First-principles data

AlN, pair made of Ca substituting for Al and Ga substituting for Al, charge +1, spin 1, about C1 symmetry, nucleus: N with 3 Al at 1.91 to 1.94 Å and 1 Ca at 2.23 Å, 3.75 Å from the atom with the most spin by HSE06 → a_iso(¹⁴N) 11.2 MHz, ¹⁴N dipolar HFCC A_dip (A∥ = A_iso + 2A_dip) 17.9 MHz, ¹⁴N nuclear quadrupole coupling constant 5.24 MHz, EFG asymmetry parameter η 0.02, net unpaired spin inside the atomic Voronoi polyhedron 0.755 electrons, l = 0 projected spin population in the atom's PAW sphere 0.018 electrons